Formula  Case  Method  Remark  Result
amorphous 2:2:1 indium-gallium-zinc oxide  28 Ga atoms, melt-quench model no. 8, without defects  HSE06 on r2SCAN geometries  such values missed their lab check; a learned potential made the glass  overall mean magnitude of the ⁷¹Ga NMR quadrupolar coupling C_Q 15.5 MHz; ⟨abs(C_Q)⟩ of ⁷¹Ga over the 25 sites with 4 Ga–O bonds each 15.6 MHz
amorphous phase of InGaZnO4 (3 K/ps quench)  24 Ga atoms, melt-quench model no. 5, without defects  DFT (r2SCAN)  such values missed their lab check; a learned potential made the glass  overall mean magnitude of the ⁷¹Ga NMR quadrupolar coupling C_Q 15.6 MHz; ⟨abs(C_Q)⟩ of ⁷¹Ga over the 19 sites with 4 Ga–O bonds each 16.3 MHz; ⟨abs(C_Q)⟩ of ⁷¹Ga over the 4 sites with 5 Ga–O bonds each 14.4 MHz
amorphous 10:1:1 indium-gallium-zinc oxide  6 Ga atoms, melt-quench model no. 3, without defects  HSE06 on r2SCAN geometries  such values missed their lab check; a learned potential made the glass  overall mean magnitude of the ⁷¹Ga NMR quadrupolar coupling C_Q 12.3 MHz; ⟨abs(C_Q)⟩ of ⁷¹Ga over the 3 sites with 5 Ga–O bonds each 11.3 MHz
amorphous 2:3:1 indium-gallium-zinc oxide  36 Ga atoms, melt-quench model no. 2, without defects  HSE06 on r2SCAN geometries  such values missed their lab check; a learned potential made the glass  overall mean magnitude of the ⁷¹Ga NMR quadrupolar coupling C_Q 16.8 MHz; ⟨abs(C_Q)⟩ of ⁷¹Ga over the 23 sites with 4 Ga–O bonds each 17.6 MHz; ⟨abs(C_Q)⟩ of ⁷¹Ga over the 12 sites with 5 Ga–O bonds each 15.8 MHz
amorphous 3:1:2 indium-gallium-zinc oxide  12 Ga atoms, melt-quench model no. 5, without defects  DFT (r2SCAN)  such values missed their lab check; a learned potential made the glass  overall mean magnitude of the ⁷¹Ga NMR quadrupolar coupling C_Q 17.8 MHz; ⟨abs(C_Q)⟩ of ⁷¹Ga over the 10 sites with 4 Ga–O bonds each 16.2 MHz
amorphous 1:3:2 indium-gallium-zinc oxide  36 Ga atoms, melt-quench model no. 3, without defects  DFT (r2SCAN)  such values missed their lab check; a learned potential made the glass  overall mean magnitude of the ⁷¹Ga NMR quadrupolar coupling C_Q 17.9 MHz; ⟨abs(C_Q)⟩ of ⁷¹Ga over the 22 sites with 4 Ga–O bonds each 18.8 MHz; ⟨abs(C_Q)⟩ of ⁷¹Ga over the 14 sites with 5 Ga–O bonds each 16.7 MHz